A (001) slab of CaTl$_{2}$Br$_{4}$ (C2/m) (slab thickness = 15.8 Å) was studied in r²SCAN+SOC, where its ionization potential equals 6.4 eV.

Substitutional rhodium on the cobalt site in a sheet of CoAlCl$_{6}$ (substituted fraction x = 1/4) was studied in r²SCAN, where its ionization potential equals 7.3 eV.

Within HISS, a (11-20) slab of CaMg$_{2}$PBi (P3m1) (slab thickness = 4.5 Å) is found to have an ionization potential of 4.9 eV.

The (001) surface of MnSbSe2Br (Pnma) (12.7 Å film) was studied in LDA (remark: not the ground state), where its ionization potential equals 4.7 eV.

A (010) slab of Mg$_{6}$S$_{5}$Se (C2/m) (slab thickness = 11.1 Å) was studied in GGA-PBEsol, where its ionization potential equals 5.1 eV.

Within r²SCAN+rVV10, a (10-11) slab of BaCaBiBr (R-3m) (slab thickness = 9.0 Å) is found to have an ionization potential of 3.8 eV.

Within HSE12s, a (100) slab of K2NiF4-type Sr$_{2}$VO$_{4}$ (slab thickness = 3.8 Å) is found to have an ionization potential of 3.9 eV.

A sheet of MgGeO3 (P21/m) (1 layer) was studied in PBEsol+D3(BJ), where its ionization potential equals 7.8 eV.

The (010) surface of SrTaF7 (P21/m) (10.8 Å film) was studied in GGA-PBEsol, where its ionization potential equals 9.1 eV.

Within r²SCAN+SOC, a (010) slab of BaCuBiSe$_{3}$ (P2$_{1}$/m) (slab thickness = 6.2 Å) is found to have an ionization potential of 4.3 eV.

Within HSE, a (11-20) slab of Ga$_{4}$BAs$_{3}$Sb$_{2}$ (R3m) (slab thickness = 6.0 Å) is found to have an ionization potential of 5.2 eV.

A (001) slab of TiSnS$_{4}$ (P2$_{1}$/c) (slab thickness = 6.1 Å) was studied in GGA-PBEsol (remark: doubtful: the cells may differ in a second way, such as a distortion that only some of them made, so their differences needn't come from the stated change), where its ionization potential equals 5.4 eV.